DFT (PBEsol) predicts that Sr₂CuO₂Cl (space group R3̄m, rhombohedral) has a ΔHf of -2.21 eV/atom.
PET-MAD-S 1.6 (machine-learned potential) gives TaNb₂Mo₃ (space group P4/mmm, tetragonal) a B0 of 161 GPa.
DFT (PBEsol) predicts that monoclinic WO₃ (space group P2₁/c, monoclinic) (+1% [010] uniaxial strain) (remark: doubtful: the cells may differ in a second way, such as a distortion that only some of them made, so their differences needn't come from the stated change) has a lowest optical phonon frequency at Γ (imaginary shown as negative) of 29.38 cm-1.
GW (G0W0 from HSE06) predicts that ScAlN₂ (space group P3m1, trigonal) (under 7.5 GPa) has a theoretical band gap Eg of 4.99 eV.
hybrid DFT (HSE06) gives Hg₂STe (space group P4̄m2, tetragonal) ((001)-plane biaxial strain: +1%) a theoretical band gap Eg of 0.00 eV.
HSE06+D3(BJ) predicts that Hf₂SnS₂Se₄ (space group P3m1, trigonal) ((0001)-plane biaxial strain: -1.5%) has a theoretical band gap Eg of 0.70 eV.
PET-OMat-S (machine-learned potential) predicts that Co₂Al₃ (space group I4/mmm, tetragonal) has an average volume per atom of 12.4 Å^3/atom.
DFT (PBEsol) predicts that SrSc₂ZrO₆ (space group P3̄m1, trigonal) has a B0 of 150 GPa.
DFT (PBEsol) predicts that Ba₂TiCuN (space group P4/mmm, tetragonal) has a density of 5.279 g/cm3, a mean distance to the closest neighbouring atom of 2.605 angstrom, a cell length a of 5.688 angstrom, a lattice constant c of 3.889 angstrom and a Ti-site bond length averaged over the 2 nearest neighbours of 1.945 angstrom.
DFT (PBEsol) gives MgV₂O₆ (space group C2/m, monoclinic) a θD^el of 411.3 K.
DFT (r2SCAN) predicts that HfTiAu2 (space group P4mm) (at 10 GPa) has a relative volume change of -5.574 %.
DFT (r2SCAN) predicts that LiZn2AlSe4 (space group I-4) has an average volume per atom of 22.7 Å^3/atom.
DFT (PBEsol) gives RuIr2 (space group I4/mmm) (on the lattice of RuPt2) an average DOS within approximately ±0.2 eV of the Fermi level of 0.892 states/eV per atom, an average Fermi velocity of 6.167 10⁵ m/s, a free-carrier plasma energy averaged over all directions of 8.775 eV, an intraband plasma frequency ωp (E ∥ ab) of 9.181 eV, an intraband plasma frequency ωp (E ∥ c) of 7.901 eV and a ρ × λ (directional average) of 4.711 10⁻¹⁶ Ω m².
r²SCAN+D3(BJ) predicts that TaS2 (space group R-3m) (+2.25% shear strain between [11-20] and [1-100]) has an average DOS within approximately ±0.2 eV of the Fermi level of 0.500 states/eV per atom, an average Fermi velocity of 5.376 10⁵ m/s, an E(ε) − E(0) of 1.931 meV/atom and a τ of 1.409 GPa.
DFT (r2SCAN) predicts that CsLuO₂ (space group R3̄m, rhombohedral) has an average volume per atom of 17.8 Å^3/atom.
BEEF-vdW predicts that LaBiRuAlO₆ (space group R3, rhombohedral) (under 6 GPa) has a magnetic moment per atom of 0.10 Bohr magnetons per atom.
PET-OMAD-S (machine-learned potential) gives BaP (space group C2/m, monoclinic) a B0 of 36 GPa.
WC predicts that MgY3N (space group Pm-3m) (+3% biaxial strain in the (001) plane) has an average volume per atom of 23.4 Å^3/atom.
SOGGA gives SnPb5SiC (space group I-4) (remark: doubtful: it includes the strain energy of another functional's geometry) a ΔHf of 0.71 eV/atom.
PET-OMat-S (machine-learned potential) predicts that In₄AsP₃ (space group Pm3̄m, cubic) has an average volume per atom of 21.8 Å^3/atom.
hybrid DFT (HSE06) predicts that BaZrP₂ (space group R3̄m, rhombohedral) has an average DOS within approximately ±0.2 eV of the Fermi level of 0.093 states/eV per atom, a Voigt–Reuss–Hill shear modulus of 48.18 GPa, a Young's modulus (Voigt–Reuss–Hill average) of 119.3 GPa, an elastic stiffness constant C11 of 128.7 GPa, an elastic stiffness constant C12 of 36.58 GPa and an elastic stiffness constant C13 of 50.74 GPa.
mBEEF gives Sr₄PbS₅ (space group I4/m, tetragonal) a harmonic average of the effective mass of holes over crystal directions of 0.474 m_0.
DFT (r2SCAN) gives Nb₂W₃Mo₄ (space group P3̄m1, trigonal) a cell length a of 4.492 angstrom, a lattice constant c of 8.329 angstrom, a density of 12.79 g/cm3, a mean distance to the closest neighbouring atom of 2.735 angstrom, a shortest W nearest-neighbour distance of 2.733 angstrom and a distance from W to its farthest first-shell neighbor of 3.185 angstrom.
MACE-MPA-0 (machine-learned potential) gives MoPt₂Ni (space group P4/mmm, tetragonal) a Voigt–Reuss–Hill shear modulus of 96.95 GPa, a Young's modulus (Voigt–Reuss–Hill average) of 257.4 GPa, an elastic stiffness constant C11 of 340.4 GPa, an elastic stiffness constant C12 of 206.7 GPa, an elastic stiffness constant C13 of 194.4 GPa and an elastic stiffness constant C33 of 370.9 GPa.
GW (G0W0 from r²SCAN) gives SbSCl (space group C2/m, monoclinic) a theoretical band gap Eg of 2.26 eV.
PET-OMAD-S (machine-learned potential) predicts that TaZnRhAl (space group F-43m) (remark: without LO-TO splitting) has a maximum zone-center phonon frequency (no LO-TO splitting) of 264 cm-1.
DFT (PBEsol) gives V₂Ti₂CN (space group Pm, monoclinic) (remark: doubtful: it relaxed to a cell whose proportions differ from the given one's by over 8%) a bulk resistivity at room temperature of 55.2 μΩ-cm.
DFT (r2SCAN) gives InGaAl2O6 (space group R-3) (-1% uniaxial strain along [0001]) an average transverse strain of 0.152 %.
MN15-L gives AlInV₂O₈ (space group C2/m, monoclinic) a theoretical band gap Eg of 4.00 eV.
DFT (r2SCAN) gives NbS (space group P6₃/mmc, hexagonal) (hexagonal wurtzite as starting point) (remark: doubtful) an average DOS within approximately ±0.2 eV of the Fermi level of 1.063 states/eV per atom.
SevenNet-0 (machine-learned potential) predicts that CaGaAlSe2S2 (space group P21) (-0.8% biaxial strain in the (010) plane) has an average volume per atom of 25.0 Å^3/atom.
PET-OMAD-S (machine-learned potential) predicts that ScInGa2N4 (space group R-3m) (+2.4% biaxial strain in the (0001) plane) has an average volume per atom of 11.0 Å^3/atom.